We ran DFT (LDA) on orthorhombic AgZn5 [Cmmm] and found that its density of states within about 0.2 eV of the Fermi energy is 0.247 states/eV per atom, its Voigt–Reuss–Hill shear modulus is 28.54 GPa, its VRH Young's modulus is 79.47 GPa, its relative energy vs. the P-62m polymorph is 56.10 meV per atom, its Poisson's ratio (Voigt–Reuss–Hill average) is 0.392 and its polycrystalline longitudinal elastic wave velocity vl is 4.229 km s⁻¹.
When orthorhombic W2CoAg [Pmm2] (external pressure of 6 GPa) is calculated with DFT-r2SCAN, the density of states within about 0.2 eV of the Fermi energy is 0.750 states/eV per atom and the ⟨vF⟩ is 3.468 10⁵ m/s.
When Ir3Si2 [P-3m1] (-1% biaxial strain in the (0001) plane) is calculated with DFT-PBEsol, the density of states within about 0.2 eV of the Fermi energy is 0.203 states/eV per atom, the energy difference ΔE with respect to the unstrained lattice is 3.231 meV per atom and the average in-plane normal stress (+ tensile, − compressive) is -3.579 GPa.
When orthorhombic PbHgSe2 [Amm2] (external pressure of 2 GPa) is calculated with DFT (LDA), the density of states within about 0.2 eV of the Fermi energy is 0.327 states/eV per atom and the ⟨vF⟩ is 4.281 10⁵ m/s.
We ran DFT-PBEsol on orthorhombic ScTa5 [Cmmm] (external pressure of 1 GPa) and found that its density of states within about 0.2 eV of the Fermi energy is 1.337 states/eV per atom, its Voigt–Reuss–Hill shear modulus is 48.49 GPa, its VRH Young's modulus is 132.6 GPa, its enthalpy relative to the Cm phase is -100.8 meV per atom, its Poisson's ratio (Voigt–Reuss–Hill average) is 0.368 and its polycrystalline longitudinal elastic wave velocity vl is 3.997 km s⁻¹.
When SrZn2Sb2 [P-3m1] (+2.4% uniaxial strain along [1-100], other dimensions held) is calculated with rev-vdW-DF2, the density of states within about 0.2 eV of the Fermi energy is 0.055 states/eV per atom.
We ran HSE12s on tetragonal CaAu4In2 [I4/mmm] and found that its density of states within about 0.2 eV of the Fermi energy is 0.260 states/eV per atom.
When rock-salt HgO [Fm-3m] (at 16 GPa) is calculated with DFT-r2SCAN, the density of states within about 0.2 eV of the Fermi energy is 0.333 states/eV per atom and the ⟨vF⟩ is 3.277 10⁵ m/s.
When Sc3O [P6322] (+1.5% biaxial strain in the (0001) plane, other dimensions held) is calculated with WC, the density of states within about 0.2 eV of the Fermi energy is 1.443 states/eV per atom.
We ran DFT-r2SCAN on tetragonal Ba2ScBiN6 [P4/mmm] (+1.6% axial strain in the [110] direction) and found that its density of states within about 0.2 eV of the Fermi energy is 1.055 states/eV per atom, its energy difference ΔE with respect to the unstrained lattice is 0.581 meV per atom and its uniaxial stress σ (positive in tension) is 0.861 GPa.
We ran DFT-HSE06 on tetragonal La2Ni4CuSi3 [P-4m2] and found that its density of states within about 0.2 eV of the Fermi energy is 0.446 states/eV per atom.
When cubic Cs2WI6 [Fm-3m] is calculated with LDA+U, the density of states within about 0.2 eV of the Fermi energy is 1.067 states/eV per atom.
When rhombohedral YCo2NiGa4 [R-3m] (-0.5% axial strain in the [0001] direction) is calculated with DFT-HSE06, the density of states within about 0.2 eV of the Fermi energy is 0.371 states/eV per atom, the energy difference ΔE with respect to the unstrained lattice is 0.188 meV per atom and the uniaxial stress σ (positive in tension) is -0.725 GPa.
We ran r²SCAN-L on TiRuPd2Si5 [P3m1] and found that its density of states within about 0.2 eV of the Fermi energy is 0.402 states/eV per atom.
We ran DFT-PBEsol on Pt6ZnSb [P4/mmm] (-2.4% biaxial strain in the (001) plane) and found that its density of states within about 0.2 eV of the Fermi energy is 0.513 states/eV per atom, its energy difference ΔE with respect to the unstrained lattice is 16.98 meV per atom and its average in-plane normal stress (+ tensile, − compressive) is -7.769 GPa.
We ran DFT-HSE06 on orthorhombic ordered Sr0.5Ca1.5CoAgN [Fmmm] (remark: doubtful) and found that its density of states within about 0.2 eV of the Fermi energy is 0.413 states/eV per atom.